HSE06 + one-dimensional multiphonon theory run on 4H-SiC, H–C complex (H_i–C_i), N↑ − N↓ equivalent to 0 μB at q = +1 and 1 μB at q = 0 (remark: from an extrapolated curve; other routes probably dominate; such values missed their lab check badly, and real capture can be far faster) finished: σ_n(T = 300 K) for direct multiphonon capture of an electron at a defect of charge +1 = 3.9e-20 cm², σ_n(T = 150 K) for direct multiphonon capture of an electron at a defect of charge +1 = 5.3e-20 cm², σ_n(T = 450 K) for direct multiphonon capture of an electron at a defect of charge +1 = 5.7e-20 cm², nonradiative electron capture coefficient at 300 K, direct multiphonon emission, for a center initially in charge state +1 = 7.7e-13 cm³/s, local Arrhenius activation energy of the electron-capture cross-section σ_n at about 300 K, trap charge +1 before capture = 0.01 eV
HSE06 + one-dimensional multiphonon theory run on wurtzite GaN in P63mc, H–O complex (H_i–O_N), net spin moment: 1 μB for charge +1, 0 μB for charge 0, metastable defect configuration for charge +1 (remark: one charge is never the lowest (negative U); the pair isn't bound at some charges; other routes probably dominate; such values missed their lab check badly, and real capture can be far faster) finished: σ_n(T = 300 K) for direct multiphonon capture of an electron at a defect of charge +1 = 9.7e-15 cm², σ_n(T = 150 K) for direct multiphonon capture of an electron at a defect of charge +1 = 7.3e-15 cm², σ_n(T = 450 K) for direct multiphonon capture of an electron at a defect of charge +1 = 1.4e-14 cm², nonradiative electron capture coefficient at 300 K, direct multiphonon emission, for a center initially in charge state +1 = 2.5e-07 cm³/s, local Arrhenius activation energy of the electron-capture cross-section σ_n at about 300 K, trap charge +1 before capture = 0.02 eV
HISS + one-dimensional multiphonon theory with HSE06 coupling run on β-Ga2O3 in C2/m, C on O's site next to a vacancy of O, on the O site with 3 Ga neighbours at a mean 1.91 Å and the O site with 4 Ga neighbours at a mean 2.01 Å, net spin 0 μB at charge 0 and 1 μB at charge -1 (remark: one charge is never the lowest (negative U); one vibration describes it poorly; such values missed their lab check badly, and real capture can be far faster) finished: σ_n(T = 300 K) for direct multiphonon capture of an electron at a defect of charge 0 = 2.8e-19 cm²
r2SCAN + one-dimensional multiphonon theory with HSE06 coupling run on α-Al2O3 in R-3c, H–Hf complex (H_i–Hf_Al), net spin moment: 0 μB for charge +2, 1 μB for charge +1, metastable defect configuration for charge +1 (remark: one charge is never the lowest (negative U); the pair isn't bound at some charges; from an extrapolated curve; such values missed their lab check badly, and real capture can be far faster) finished: σ_n(T = 300 K) for direct multiphonon capture of an electron at a defect of charge +2 = 7e-14 cm²
HISS + one-dimensional multiphonon theory with HSE06 coupling run on monoclinic HfO2, vacancy–W complex (V_O–W_Hf), oxygen site having 4 hafnium neighbours, mean distance 2.20 Å, excess of spin-up over spin-down worth 1 μB at charge +1 and 2 μB at charge 0 (remark: other routes probably dominate; such values missed their lab check badly, and real capture can be far faster) finished: σ_n(T = 300 K) for direct multiphonon capture of an electron at a defect of charge +1 = 5.5e-20 cm²